Ga3BSb4 (P-4m2)
functional: r²SCAN0
cell volume per atom: 25.4 Å3/atom

Cu3SbTe4 (I-42m)
functional: DFT-r2SCAN
mass per unit volume: 6.121 g cm⁻³
average nearest-neighbor distance: 2.596 Å
lattice constant a: 6.077 Å
unit-cell parameter c: 12.09 Å
mean bond length between the Te site and its 4 nearest neighbours: 2.633 Å

CaGd2InS (P4/mmm)
functional: DFT-PBEsol
remark: not the ground state
bulk modulus B: 55 GPa

V4CuZn (P4/mmm)
functional: DFT-PBEsol
heat of formation: 0.01 eV atom⁻¹

lithium metathiogermanate (Cc)
functional: DFT-r2SCAN
cell volume per atom: 20.3 Å3/atom

CuAg7Ge (Imm2)
functional: DFT-HSE06
heat of formation: 0.07 eV atom⁻¹

VTl2F4 (I4/mmm), +2.4% biaxial strain in the (001) plane, other dimensions held
functional: AM05+U
largest local magnetic moment (spin contribution): 2.711 μ_B

Cu2HgGeS2Te2 (C2), -1% (010) biaxial strain
functional: DFT (LDA)
calculated band-gap energy: 0.00 eV

MoW3Se12 (R-3)
functional: GFN1-xTB (tight binding)
calculated band-gap energy: 0.00 eV

MgSiSe3 (R-3)
functional: DFT (LDA)
cell volume per atom: 21.0 Å3/atom

ilmenite-type calcium stannate, (0001) plane strained biaxially by +2%, remaining dimensions unchanged
functional: rigid-ion Morse (force field)
total energy per atom referenced to zero strain: 11.40 meV atom⁻¹
mean in-plane normal stress in the tension-positive convention: 6.536 GPa

BaZn2GeGa (I4mm)
functional: DFT-HSE06
electronic density of states near the Fermi level (within about 0.2 eV): 0.258 states/eV per atom
G_VRH: 42.46 GPa
isotropic Young's modulus in the Voigt–Reuss–Hill (VRH) scheme: 100.8 GPa
c11: 103.5 GPa
c12: 23.72 GPa
c13: 33.69 GPa

InAlPSb (Pmm2)
functional: DFT (LDA)
cell volume per atom: 26.5 Å3/atom

Ag2CuSiTe4 (I-42m), uniaxially strained by +2% along [001]
functional: PET-OMAD-S (machine-learned potential)
softest optical mode frequency at q = 0 (negative if unstable): 42.27 cm-1

Ti2AgCu (P4mm)
functional: DFT-r2SCAN
remark: without LO-TO splitting
ω_max(Γ): 303 cm-1

Na2HOBr (P2_1/m)
functional: SevenNet-l3i5 (machine-learned potential)
cell volume per atom: 17.5 Å3/atom

Sc2Al3 (P4/m)
functional: DFT-PBEsol
softest optical mode frequency at q = 0 (negative if unstable): 157.1 cm-1
ab-plane electron-phonon resistivity at 300 K: 45.77 micro-ohm cm
phonon-limited resistivity along the c axis at 300 K: 37.76 micro-ohm cm
λ_ep: 0.263
electron mean free path λ (300 K): 5.932 nm

MnPt4 (I4/m)
functional: r²SCAN+SOC
remark: not the ground state
calculated band-gap energy: 0.00 eV

Mg3S2Se (R3m)
functional: DFT-r2SCAN
static dielectric constant ε_0: 6.5

BaAg4La (F-43m)
functional: DFT-HSE06
remark: without LO-TO splitting
ω_max(Γ): 130 cm-1

AuCuIn2Te4 (I-42m)
functional: DFT-HSE06
calculated band-gap energy: 0.44 eV

Heusler NbCo2Al
functional: SevenNet-0 (machine-learned potential)
cell volume per atom: 13.3 Å3/atom

Mo2Si3C5 (R3m), uniaxially strained by -1% along [0001]
functional: SevenNet-l3i5 (machine-learned potential)
remark: without LO-TO splitting
ω_max(Γ): 915 cm-1

HfZr2PtS8 (C2/m)
functional: DFT-HSE06
calculated direct gap E_g,dir: 1.515 eV
hole eff. mass (directional harmonic avg.): 0.632 m₀

Cu2SnSSe2 (Cmc2_1)
functional: PET-MAD-S 1.6 (machine-learned potential)
softest optical mode frequency at q = 0 (negative if unstable): 45.33 cm-1
average lattice thermal conductivity at 300 K: 4.648 W m-1 K-1
direction-averaged lattice contribution to the thermal conductivity at 300 K with every element isotopically pure: 4.696 W m-1 K-1

Zr2MgIn (Cmmm)
functional: DFT-PBEsol
cell volume per atom: 21.2 Å3/atom

WMoRu2 (P4/mmm)
functional: DFT-r2SCAN
cell volume per atom: 14.6 Å3/atom

TiRh2Ge2 (I4/mmm), +1% (001) biaxial strain
functional: DFT-HSE06
cell volume per atom: 15.9 Å3/atom

Bi4SeTe5 (R-3m), uniaxially strained by -0.8% along [1-100]
functional: rVV10
cell volume per atom: 34.9 Å3/atom

Mg4Pt3AuAlGa (P1)
functional: DFT-HSE06
heat of formation: -0.83 eV atom⁻¹

W5Mo4 (I4/mmm), -3% biaxial strain in the (100) plane, other dimensions held
functional: DFT-r2SCAN
average nearest-neighbor distance: 2.679 Å
shortest Mo–neighbor distance in the first coordination shell: 2.677 Å
largest Mo–ligand distance in the first coordination shell: 2.686 Å

Sc2Ge2Se7 (C2/m)
functional: MACE-MPA-0 (machine-learned potential)
G_VRH: 13.07 GPa
isotropic Young's modulus in the Voigt–Reuss–Hill (VRH) scheme: 35.32 GPa
Hill-averaged Poisson ratio: 0.350
v_L (polycrystal): 3.684 km s⁻¹
polycrystalline transverse sound velocity: 1.767 km s⁻¹
Debye temperature derived from elastic moduli: 193.9 K